amorphous InGaZnO4 with a low mass density of 5.24 g cm⁻³, O atom (bonded to 1 In and 2 Ga; 3.26 Å from the defect) at an O vacancy (charge +2; the missing O was bonded to 1 Ga and 2 Zn; nearest metals Zn at 2.1 Å, Zn at 3.1 Å, Zn at 3.3 Å, Zn at 3.4 Å and In at 3.4 Å)
functional: HSE06 on r²SCAN geometries
remark: such values missed their lab check; a learned potential made the glass; includes a lasting rearrangement of the glass
quadrupole coupling C_Q of ¹⁷O: 6.72 MHz

monocation [Hg(NH3)(OH)(H2O)2]⁺ in water solution, distorted seesaw, singlet
functional: B3LYP-D4/C-PCM with no outer waters
bond length from Hg to ammonia: 2.101 Å
bond length from Hg to hydroxide: 2.011 Å
shortest bond length from Hg to water: 2.744 Å
longest bond length from Hg to water: 2.751 Å

BF3 adsorbed on Si(100)-(2×1), with one OH and one H on each dimer, and every OH on the same side of the row, coverage 0.85 per nm², intact
functional: r²SCAN+rVV10
shortest bond from adsorbate B to surface O: 1.59 Å
shortest hydrogen bond (O-H···F, from the surface's H to the acceptor): 1.83 Å
largest change in B-F bond length on adsorption: 0.075 Å

Ru(0001) (clean) vs. a-SiO2 (4.1 OH nm⁻²), initial uptake of bis(cyclopentadienyl)ruthenium after the inhibitor acetic acid (100 Pa; a full layer wherever it stays), precursor gas at 10 Pa
functional: transition-state theory on optB88-vdW//r²SCAN+rVV10 (no better than guessing on published processes)
remark: r2SCAN+rVV10 missed its lab check on sticking probabilities; first steps on ideal surfaces, not a film's selectivity; one patch of a glass that a learned potential made; the slab has a lower form; this approach missed its lab check on selectivity; uptake on Ru(0001) may be too low; uptake on SiO2 may be too high
log10 of the uptake rate on Ru(0001) over that on SiO2 (150 °C): -39.3

alpha-Al2O3 in R-3c, rhombohedral, point defect Fe_Al, charge -1, spin 2, about C1 symmetry, nucleus: O with 3 Al at 1.80 to 1.92 Å and 1 Fe at 2.00 Å, 2.0 Å from the atom with the most spin
functional: HSE06
isotropic ¹⁷O hyperfine coupling a: -9.26 MHz
axial ¹⁷O hyperfine coupling b (A∥ = a + 2b): -1.99 MHz
quadrupole coupling eQVzz/h of ¹⁷O: 1.96 MHz
field-gradient asymmetry η: 0.55
net spin on the atom (in its Voronoi cell): 0.048 electrons
net s spin on the atom (in its PAW sphere): 0.004 electrons

methylated amorphous SiO2 with 2.8 Si-CH3/nm² and 1.4 OH/nm² (model of SiOCH), Mo(CO)6 adsorbed, lateral cell area: 1.45 nm²
functional: rev-vdW-DF2//r²SCAN+rVV10
remark: not checked against measurements; one patch of a glass that a learned potential made; the slab may have a lower form
molecular adsorption energy (negative if bound): -0.50 eV

gas-phase reaction WCl5 + Si(OH)(OSiH3)3 → W(OSi(OSiH3)3)Cl4 + HCl, second reactant: a molecular model of a lone silanol; surface modeled: silica
functional: ωB97X-D3(BJ)
reaction entropy at 298 K and 1 bar: -57.4 J/(mol K)
zero-point contribution to the reaction enthalpy: -7.1 kJ/mol

orthorhombic Sb2Se3 in Pnma, Ga on Sb's site, on the 4c site with 5 Se neighbours at a mean 2.84 Å
functional: r²SCAN+rVV10
distance from the Ga atom to its nearest neighbour, Se (charge 0): 2.38 Å
displacement of the Ga atom from the lattice site (charge 0): 0.78 Å

surface reaction Ti(NH)Br(ads) → Ti(HBr)N(ads) on TiN(100) with N/Ti termination
functional: r²SCAN+rVV10//rev-vdW-DF2
remark: the same calculation in rev-vdW-DF2 missed its lab check
activation barrier from the adsorbed reactant: 3.38 eV

clean β-Si3N4(0001) surface, C atom (in C2H5S; bonded to 2 H, C and S) of reacted EtSH (split into C2H5S (on N and Si) and H (on Si)), at a coverage of 0.67/nm²
functional: r²SCAN+rVV10
remark: the surface is metastable, as it has a lower form; other products may be lower
shortest bond length C-H: 1.09 Å
longest bond length C-H: 1.10 Å
bond length C-C: 1.51 Å
bond length C-S: 1.82 Å
height above the adsorbate-free surface's top heavy atom: 1.8 Å

B(ads) on the Mo (110) facet, 1.8 B atoms per nm², energetically preferred site
functional: rev-vdW-DF2
remark: this method missed its lab check on pure metals
adsorption energy (B taken from gaseous BH3 minus 3/2 H2, negative if exothermic): -0.94 eV

P adatom on free-standing monolayer 2H-WSe2
functional: r²SCAN+rVV10 + spin-orbit coupling
remark: the same atoms are lower as another defect; such values missed their lab check
transition level above valence band (+1/0): -0.18 eV
transition level below conduction band (+1/0): 1.59 eV
transition level relative to the vacuum level (+1/0): -5.27 eV
transition level above valence band (0/-1): 1.22 eV
transition level below conduction band (0/-1): 0.19 eV
transition level relative to the vacuum level (0/-1): -3.87 eV

amorphous In-Ga-Zn-O (In:Ga:Zn = 4:1:1), O atom (bonded to 4 In; 3.24 Å from the defect) at an O vacancy holding two H (charge +2; as one H on metal and a hydroxyl; the missing O was bonded to 4 In; nearest metals In at 2.1 Å, In at 2.2 Å, In at 2.3 Å, In at 2.7 Å and In at 3.6 Å)
functional: r2SCAN
remark: not checked against measurements; a learned potential made the glass; includes a lasting rearrangement of the glass; without the cell's charged background, about 0.2 eV higher per unit of positive charge; with the core hole its sign may differ
initial-state O 1s binding-energy shift (relative to its element's mean in the defect-free film): 0.19 eV
initial-state O 1s binding-energy shift (relative to the same atom without the defect): 0.36 eV

NiSi in Pnma, B on Si's site
functional: LAK + defect scattering theory
remark: not checked against measurements
residual resistivity in the dilute limit (averaged over directions): 3.20 μΩ cm per at.%

m-ZrO2, point defect Cl_O, charge 0, spin 1/2, on the O site with 3 Zr at a mean 2.09 Å, about C1 symmetry, nucleus: Zr with 7 O at 2.06 to 2.30 Å, 3.3 Å from the atom with the most spin
functional: DD-PBE0 on HSE06 geometries
remark: hardly checked against measurements for such a metal; the orbital term is left out, and may be large; the isotropic part lacks core polarization
axial ⁹¹Zr hyperfine coupling b (A∥ = a + 2b): -0.76 MHz

t-ZrO2(100) (space group P42/nmc) between Si-terminated CoSi2(001) electrodes in short circuit, 8 cation planes thick, clamped to the polar phase's lattice, pseudocubic indices, fourfold axis in the plane along the polar phase's long axis, fluorite-type CoSi2 strained to fit the film, abrupt single-domain model, at the narrower of its two interfaces
functional: r²SCAN+rVV10
remark: not checked against measurements; the film's middle turned polar; the film reconstructed here
distance from the film's outermost cations to the electrode's first plane: 2.48 Å
buckling of the electrode's first plane: 0.11 Å
Bader charge of the nearer half of the electrode: 2.80 e/nm²
mean Bader charge of the film's outermost O: -1.49 e
greatest height of the film's O beyond its outermost cations: 0.86 Å

gas-phase reaction TiCl4 + H2 → TiHCl3 + HCl
functional: PBE0-D3(BJ)
magnitude of the transition state's imaginary frequency: 130 cm-1
H-H distance in the transition state (breaking bond): 1.442 Å
Ti-Cl distance in the transition state (breaking bond): 2.850 Å
Cl-H distance in the transition state (forming bond): 1.332 Å
Ti-H distance in the transition state (forming bond): 1.711 Å

amorphous In-Ga-Zn oxide (In:Ga:Zn = 1:1:4), Zn atom (with a share of the trapped electrons; neighbours O at 1.94, 2.02 and 2.26 Å; nearest metal Ga at 2.62 Å; 1.51 Å from the defect) at an O vacancy (charge 0; the missing O was bonded to 1 In, 1 Ga and 1 Zn; nearest metals Ga at 1.4 Å, Zn at 1.5 Å, In at 2.8 Å, Ga at 3.3 Å and Zn at 3.5 Å)
functional: r²SCAN ΔSCF
remark: not checked against measurements; a learned potential made the glass
core-level Zn 2p binding-energy shift (relative to its element's mean in the defect-free film): -0.04 eV

anatase TiO2:Ba,F (1 Ba replacing Ti, 2 F replacing O, 16-formula-unit cell), space group P-4m2, lowest-energy configuration sampled, fully relaxed at zero pressure, a ≤ b in the parent anatase frame
functional: r²SCAN+rVV10
remark: not checked against measurements
lattice constant a: 3.776 Å
lattice constant b: 3.776 Å
lattice constant c: 10.151 Å
volume per formula unit: 36.19 Å³

amorphous In-Ga-Zn-O (In:Ga:Zn = 1:1:2), In atom (bonded to 5 O; to 6 O without the defect; 2.48 Å from the defect) at an O vacancy holding two H (charge 0; as two H on metals; the missing O was bonded to 3 In and 1 Zn; nearest metals In at 2.1 Å, Zn at 2.3 Å, In at 2.5 Å, In at 2.6 Å and Zn at 3.4 Å)
functional: r2SCAN
remark: such values missed their lab check, which had only other elements; a learned potential made the glass; includes a lasting rearrangement of the glass
quadrupole coupling C_Q of ¹¹⁵In: 199 MHz
field-gradient asymmetry η: 0.60

amorphous In-Ga-Zn-O (In:Ga:Zn = 3:1:2), In atom (neighbours O at 2.10, 2.11, 2.14, 2.19 and 2.33 Å; nearest metal Zn at 2.90 Å; 1.91 Å from the defect) at an O vacancy (charge +1; the missing O was bonded to 2 In, 1 Ga and 1 Zn; nearest metals In at 1.7 Å, In at 1.9 Å, Ga at 2.2 Å, Zn at 3.0 Å and Ga at 3.4 Å)
functional: HSE06 on r²SCAN geometries
remark: a learned potential made the glass; it may ionize in a larger cell; this form is never the stable one in HSE06
net s spin on the atom (in its PAW sphere): 0.037 electrons
net p spin on the atom (in its PAW sphere): 0.037 electrons
net d spin on the atom (in its PAW sphere): 0.011 electrons

the gas-phase ion-pair formation e⁻ + SnCl3(OH) → SnCl2(OH)⁺ + Cl⁻ + e⁻
functional: r²SCAN-D4//ωB97X-D3(BJ)
remark: not checked against measurements
thermochemical threshold energy at 0 K: 8.52 eV

(CH3)2NNH2(a) → CH3N(CH3)NH(a) + H(a) on HfN(100)-Hf/N
functional: harmonic transition-state theory on RPBE//rev-vdW-DF2
remark: the program warned about an electronic state; the barrier may be too low, as DFT didn't follow the whole path
log10 of the forward rate constant in s⁻¹ (200 °C): 7.2
log10 of the forward rate constant in s⁻¹ (300 °C): 8.2
log10 of the forward rate constant in s⁻¹ (400 °C): 8.9
log10 of the backward rate constant in s⁻¹ (300 °C, per site at unit coverages): -2.6
log10 of the reaction probability per collision from the gas (300 °C): -7.8

gas-phase dissociation LaCl2(NEtMe)⁻ → LaCl(NEtMe) + Cl⁻
functional: ωB97M-V//ωB97X-D3(BJ)
remark: not checked against measurements
dissociation energy at 0 K: 2.78 eV

reaction AsH2(OH)(g) → AsH(OH)(g) + H(g)
functional: r²SCAN-D4//ωB97X-D3(BJ)
remark: not checked against measurements
bond dissociation energy at 0 K: 2.83 eV

amorphous In-Ga-Zn-O (In:Ga:Zn = 2:1:1), In atom (bonded to 5 O at 2.09 to 2.36 Å), quenched structure 3, no defects
functional: LAK on r²SCAN geometries
remark: such values missed their lab check, which had only other elements; a learned potential made the glass
quadrupole coupling C_Q of ¹¹⁵In: -148 MHz

a-In-Zn-O (In:Zn = 5:1) containing an H_i defect, mean over sites, E_F = E_CBM, vs. ½H2
functional: HSE06
remark: a learned potential made the glass; not checked against measurements
formation energy (charge +1): -1.30 eV
formation energy (charge -1, counting only the hydride at -1): 1.52 eV

unsupported 6-cation-layer HfO2 (110) slab cleaved from the tetragonal P42/nmc phase, planes indexed in a 3.6 Å × 3.6 Å × 5.2 Å cell, peroxide-type O adatom coverage of 1 per 26 Å² cell on each face
functional: HSE06 on r²SCAN+rVV10 geometries
remark: not checked against measurements; it may have no barrier to the lower form; only metastable; the k-mesh can miss a band edge
electron affinity (from the bulk band edge, mean of both faces): 2.51 eV

hexafluorobutadiene adsorbed on bare Pt(111), intact molecule, surface coverage 0.94 nm^-2
functional: r²SCAN+rVV10
net Bader charge on the adsorbate: -0.33 e
work function change on adsorption: 0.44 eV

amorphous oxide of In and Zn in the atomic ratio 1:2, Zn atom (bonded to 4 O; 2.52 Å from the defect) (the lower in coupling of 2 such) at interstitial H (charge -1; as a hydroxyl; nearest metals Zn at 2.5 Å, Zn at 2.5 Å, In at 2.5 Å, Zn at 2.6 Å and Zn at 2.8 Å)
functional: HSE06 on r²SCAN geometries
remark: such values missed their lab check; a learned potential made the glass; metals trap two of the electrons, and in HSE06 such forms are almost never as stable as charge +1
quadrupole coupling C_Q of ⁶⁷Zn: -31.4 MHz

diffusion of H through the fcc Al lattice
functional: r2SCAN
remark: this method missed its lab check
energy of the substitutional H above the most stable state of H there: 0.32 eV
energy of the interstitial H above the most stable state of H there: 0.00 eV

S at the coincidence interface of Cu(111) with Ta-terminated rock-salt TaN(111), one solute atom per 0.72 nm², matched at 13:9 surface cells, rotated by 13.9°, TaN strained by -2.3% and -2.3%
functional: PBEsol
remark: the same calculation in r2SCAN missed its lab check; an idealized interface, with no sites tried inside the TaN; the partner has distorted; the conductor would break within itself first
Rice-Wang change in the work of separation per solute atom (negative if embrittling) (solute on the Cu fracture surface): -0.85 eV